First-principles data

PBE run on Mg5ZnO6 (C2/m), ε_biax = +0.75% in the (010) plane finished: electron effective mass m* = 0.32 m₀
HSEsol run on Ge2VBiS5 (P3m1), at a pressure of 1.5 GPa finished: magnetization M = 0.22 μB/atom
PBE run on ordered Sc0.75Al0.25N (R-3m) finished: C33 = 451.1 GPa, C44 = 135.8 GPa, ν_VRH = 0.218, longitudinal wave speed c_L in a polycrystal = 9.763 km/s, S-wave velocity of the polycrystalline material = 5.865 km/s, θ_D^el = 874.6 K
r2SCAN run on ScGa2Al3N6 (P3m1) (remark: doubtful: it includes the strain energy of another functional's geometry) finished: heat of formation = -1.33 eV atom⁻¹
PBE run on Nb4AsP3 (C2) finished: near-Fermi-level density of states (DOS, window half-width ≈ 0.4 eV) = 0.283 states/eV per atom
revPBE run on InW3 (Fm-3m) finished: near-Fermi-level density of states (DOS, window half-width ≈ 0.2 eV) = 0.760 states/eV per atom, average Fermi velocity = 4.032 10⁵ m/s
GFN1-xTB (tight binding) run on W7Ta (P-4m2) finished: lowest zone-center optical phonon frequency (negative if imaginary) = 28.25 cm-1
PBE run on In5NP4 (R3m) finished: heat of formation = -0.07 eV atom⁻¹